We ran PBE on GeSiO4 (space group P2_1, monoclinic) (in the SnSiO4 lattice) and found that its theoretical minimum vertical band gap is 4.184 eV.